Calculations on an added Au atom in niobium nitride NbN (#187) (having replaced one N by kick-out, that N pushed off its site) with r²SCAN yield a Bader charge of Au of -0.82 e, a magnetic moment of Au of 0.07 μB, a relaxation volume of 28.1 Å³, a shortest Au-N distance of 2.05 Å and a shortest Au-Nb distance of 2.43 Å.
With r²SCAN, we obtain for Au migration by the interstitial mechanism in Ti3SiC2 (P63/mmc) a Bader charge of Au (in the lowest state) of -1.70 e, a magnetic moment of Au (in the lowest state) of 0 μB, a relaxation volume (in the lowest state) of 16.2 Å³, a shortest Au-Si distance (in the lowest state) of 2.32 Å and a shortest Au-Ti distance (in the lowest state) of 2.55 Å.